Q: What does hybrid DFT (HSE06) give for a Sn substitutional on vanadium in VTa5CN5 [P3m1, No. 156] (1/4 substitution) (remark: doubtful: it includes the strain energy of another functional's geometry)?
A: The substitution energy E_sub is 5.9 eV.

Task: estimate the DFT-PBEsol result for S substituting for Te (next to 3 Na, 1 Sr and 2 Th) in Na2SrThTe4 [P2/m] (1 in 16).
Answer: substitution energy E_sub -1.0 eV

Task: estimate the r2SCAN+D3(BJ) result for Br substituting for Se in Cs2Pt3Se4 [Fmmm] (1 in 16).
Answer: substitution energy E_sub 1.1 eV

Task: estimate the PET-OMat-S (machine-learned potential) result for a Li substitutional on Ga in GaNiHf [P-62m, No. 189] (1/9 substitution).
Answer: substitution energy E_sub 1.2 eV

Task: estimate the MACE-MPA-0+D3(BJ) (machine-learned potential) result for an I substitutional on S in WSSe [P-6m2, No. 187] (1/8 substitution).
Answer: substitution energy E_sub 1.4 eV

Q: What does DFT-PBEsol give for Mg substituting for Al in AlVO4 [P2/c] (1 in 4)?
A: The substitution energy E_sub is 2.8 eV.

Task: estimate the SOGGA result for a Zr substitutional on Hf in Al2Pt4HfSc [P-6m2, No. 187] (1/4 substitution).
Answer: substitution energy E_sub 0.0 eV

Task: estimate the DFT (r2SCAN) result for a Zr substitutional on Hf in GaCuPdHf [F-43m, No. 216] (1/8 substitution).
Answer: substitution energy E_sub -0.2 eV

Q: What does DFT (r2SCAN) give for Na substituting for Al in Ta3Al2C [P4132] (1 in 8)?
A: The substitution energy E_sub is 3.3 eV.

Q: What does SevenNet-0 (machine-learned potential) give for a Te substitutional on Sb in Zn2BaSb2 [I4/mmm, No. 139] (1/10 substitution)?
A: The substitution energy E_sub is -0.6 eV.

Q: What does hybrid DFT (HSE06) give for a Zn substitutional on Ga in GaRhY [Pnma, No. 62] (1/8 substitution)?
A: The substitution energy E_sub is 0.7 eV.

Q: What does hybrid DFT (HSE06) give for an Al substitutional on Si (site 4 of 9) in Ge5Si9C2 [Pm, No. 6] (1/18 substitution) (remark: doubtful: it includes the strain energy of another functional's geometry)?
A: The substitution energy E_sub is 0.9 eV.

Task: estimate the MACE-MPA-0 (machine-learned potential) result for a Hg substitutional on Ga in GaZnCoRh [F-43m, No. 216] (1/8 substitution).
Answer: substitution energy E_sub 2.2 eV

Q: What does hybrid DFT (HSE06) give for a Sb substitutional on P (4-fold site) in AlCa3Na3P4 [P63mc, No. 186] (1/16 substitution) (remark: doubtful: it includes the strain energy of another functional's geometry)?
A: The substitution energy E_sub is 0.4 eV.

Task: estimate the hybrid DFT (HSE06) result for O substituting for N in LaPdGeN [P4/nmm] (1 in 8) (remark: doubtful: it includes the strain energy of another functional's geometry).
Answer: substitution energy E_sub -2.4 eV

Task: estimate the hybrid DFT (HSE06) result for a Mg substitutional on Rh in L12 Rh3Ti (1/24 substitution).
Answer: substitution energy E_sub 0.7 eV

Task: estimate the rev-vdW-DF2 result for Ge substituting for C (site 1 of 2) in Hf8C3N4 [C2/m] (1 in 6) (remark: doubtful: it includes the strain energy of another functional's geometry).
Answer: substitution energy E_sub 4.7 eV

Task: estimate the r2SCAN-L result for a N substitutional on C (4-fold site) in GeSi3C3Sn [Amm2, No. 38] (1/12 substitution) (remark: doubtful: it includes the strain energy of another functional's geometry).
Answer: substitution energy E_sub -1.4 eV

Q: What does TM give for Au substituting for Si (site 3 of 3) in Mg9Si5 [P63/m] (1 in 10) (remark: doubtful: it includes the strain energy of another functional's geometry)?
A: The substitution energy E_sub is -0.3 eV.

Task: estimate the DFT (LDA) result for an In substitutional on Ga (site 1 of 4) in AlGa2NP2 [Cm, No. 8] (1/12 substitution) (remark: doubtful: it includes the strain energy of another functional's geometry).
Answer: substitution energy E_sub 0.3 eV

Task: estimate the PET-OMat-S (machine-learned potential) result for a Hf substitutional on Nb in Nb2CSi [P63/mmc, No. 194] (1/16 substitution).
Answer: substitution energy E_sub -0.5 eV

Q: What does DFT (r2SCAN) give for an Al substitutional on Li in Ni2LiP2 [I4/mmm, No. 139] (1/5 substitution)?
A: The substitution energy E_sub is 1.8 eV.

Q: What does PET-OMat-S (machine-learned potential) give for a Ba substitutional on K (12-fold site) in Tl13Na3K8 [R-3m, No. 166] (1/8 substitution)?
A: The substitution energy E_sub is -0.3 eV.

Task: estimate the r2SCAN+D3(BJ) result for a Cu substitutional on Si in tantalum disilicide [P3212, No. 153] (1/18 substitution).
Answer: substitution energy E_sub 1.0 eV

Task: estimate the AM05 result for a Sn substitutional on Sb in Al8PAs6Sb [Pmm2, No. 25] (1/4 substitution) (remark: doubtful: it includes the strain energy of another functional's geometry).
Answer: substitution energy E_sub 1.6 eV

Task: estimate the AM05 result for a Sn substitutional on Al in Al2CuRh3 [P4/mmm, No. 123] (1/8 substitution) (remark: doubtful: it includes the strain energy of another functional's geometry).
Answer: substitution energy E_sub 1.5 eV

Q: What does DFT-PBEsol give for a Zn substitutional on Fe in FeV3Nb2 [R-3m, No. 166] (1/4 substitution)?
A: The substitution energy E_sub is 0.9 eV.

Q: What does DFT-PBEsol give for a S substitutional on O (4-fold site) in lutetium orthotantalate [P2/c, No. 13] (1/16 substitution)?
A: The substitution energy E_sub is 4.2 eV.

Task: estimate the DFT-PBEsol result for a S substitutional on B in Fe3ZrB2 [P6/mmm, No. 191] (1/12 substitution).
Answer: substitution energy E_sub -0.3 eV

Q: What does hybrid DFT (HSE06) give for Sb substituting for Au in Ti3AuH3 [Pm-3n] (1 in 4)?
A: The substitution energy E_sub is 0.2 eV.

Q: What does PET-OMat-S+D3(BJ) (machine-learned potential) give for a Br substitutional on Se (site 5 of 5) in Hg6SSe5 [P1, No. 1] (1/10 substitution)?
A: The substitution energy E_sub is -0.6 eV.

Task: estimate the vdW-DF2 result for an As substitutional on Ge (site 4 of 6) in Ge3Si [P21/m, No. 11] (1/24 substitution) (remark: doubtful: it includes the strain energy of another functional's geometry).
Answer: substitution energy E_sub 0.4 eV